crystal & system & method & remark & result \\
\hline
polar orthorhombic (Pca21) ZrO$_{2}$ with Sr on 3.12% of the cation sites and compensating vacancies on 1.56% of the O sites & (001) film at 0% biaxial strain, one quasi-random Zr31SrO63 cell, lowest unconstrained path found for polarization reversal in 32 formula units & HSE06 on r²SCAN+rVV10 geometries & - & calculated band-gap energy (at the transition state) 5.2 eV \\
anatase cell of 8 TiO$_{2}$ units in which scandium replaces 4 of the titanium atoms and 2 oxygen atoms are missing & lowest arrangement found, stress-free, space group C2/m & HSE06 on r²SCAN+rVV10 geometries & not checked against measurements; the anatase cell is partly reconstructed & calculated band-gap energy 5.5 eV \\
t-phase HfO$_{2}$ (space group P42/nmc) with 12.5 cation% Y and 12.5 cation% Ta & stress-free, one quasi-random Hf24Y4Ta4O64 cell & HSE06 on r²SCAN+rVV10 geometries & not checked against measurements & calculated band-gap energy (counting any defect levels) 5.4 eV \\
a parallel bilayer of MoSe2 in AbA BcB stacking & under a vertical pressure of 1 GPa, sites lettered from the bottom, anions in capitals & HSE06 on r²SCAN+rVV10 geometries & not checked against measurements & calculated band-gap energy 1.6 eV \\
TiO$_{2}$:Dy (rutile, 2 Dy_Ti + 1 V_O in 16 f.u.) & lowest arrangement found, stress-free, space group P1 & HSE06 on r²SCAN+rVV10 geometries & not checked against measurements; the rutile cell is partly reconstructed; the rutile cell can't hold a distortion that may lower it; 4f levels left out & calculated band-gap energy 3.7 eV \\
Sn-substituted perovskite CaTiO$_{3}$ (2 Sn on Ti sites per 8 formula units) & one quasi-random cell, stress-free, space group P21 & LDA & not checked against measurements & calculated band-gap energy 2.5 eV \\
layered hexagonal Al$_{0.67}$Sc$_{0.33}$N doped with 8.33 cat% Ga, held flat & clamped to the wurtzite phase's (0001) plane at 0% biaxial strain, one quasi-random Al28Sc16Ga4N48 cell & HSE06 on r²SCAN+rVV10 geometries & this method missed its lab check & calculated band-gap energy (counting any defect levels) 2.6 eV \\
Ga-substituted m-phase Hf$_{0.5}$Zr$_{0.5}$O$_{2}$ (P21/c) with a Ga cation fraction of 6.25% and a compensating O-vacancy fraction of 1.56% & clamped to the polar phase's (001) plane at +2% biaxial strain, in its own lowest orientation, one quasi-random Hf15Zr15Ga2O63 cell & HSE06 on r²SCAN+rVV10 geometries & not checked against measurements & calculated band-gap energy (counting any defect levels) 5.4 eV \\
layered hexagonal AlN alloyed with Mg and Zr (12.5% and 12.5% of the cation sublattice, respectively), flat layers imposed & stress-free, one quasi-random Al36Mg6Zr6N48 cell & HSE06 on r²SCAN+rVV10 geometries & this method missed its lab check & calculated band-gap energy (counting any defect levels) 2.6 eV \\
tetragonal (P42/nmc) ZrO2 with Gd on 6.25% of the cation sites and Nb on 6.25% of the cation sites & stress-free, one quasi-random Zr28Gd2Nb2O64 cell & HSE06 & not checked against measurements; 4f levels left out & calculated band-gap energy (counting any defect levels) 5.0 eV \\
wz-ZnO with a cation-site Be concentration of 25% & (0001) film at +1% biaxial strain, one quasi-random Zn36Be12O48 cell & r²SCAN+rVV10 & the same calculation in HSE06 missed its lab check & calculated band-gap energy (counting any defect levels) 2.1 eV \\
the head-to-tail 90° domain wall on (011) in polar orthorhombic (Pca21) ZrO2 & a twin that exchanges b and c, by the operation (-a,c,b) & HSE06 on r²SCAN+rVV10 geometries & not checked against measurements & calculated band-gap energy (of a single domain, on the supercell's k-mesh) 5.5 eV; calculated band-gap energy (with the walls, on the supercell's k-mesh) 5.1 eV; VBM position relative to the single-domain VBM 0.10 eV; change in conduction band minimum from the single-domain value -0.29 eV; size of the potential step across the wall 0.37 eV \\
Ba-substituted perovskite SrTiO$_{3}$ (1 Ba on Sr sites per 4 formula units) & (001) film clamped to the lattice of SrRuO3, space group Pm & DD-PBE0 on r²SCAN+rVV10 geometries & not checked against measurements; for one orientation of the dopants & calculated band-gap energy 3.3 eV \\
P42/nmc-phase HfO$_{2}$ with 3.12% Sn cation substitution and uncompensated vacancies on 3.12% of the O sites & stress-free, one quasi-random Hf31SnO62 cell & HSE06 & not checked against measurements; the tetragonal cell is distorted, and is tetragonal only on average & calculated band-gap energy (counting any defect levels) 2.6 eV \\
monoclinic P21/c ZrO$_{2}$ with 3.12% Si substitution on the cation sublattice and 3.12% uncompensated vacancies on the O sublattice & stress-free, one quasi-random Zr31SiO62 cell & HSE06 & not checked against measurements & calculated band-gap energy (counting any defect levels) 1.6 eV \\
zinc blende Al0.67Sc0.33N with Si on 18.8% of the cation sites and compensating vacancies on 6.25% of the cation sites & stress-free, one quasi-random Al20Sc16Si9N48 cell & HSE06 on r²SCAN+rVV10 geometries & this method missed its lab check & calculated band-gap energy (counting any defect levels) 2.8 eV \\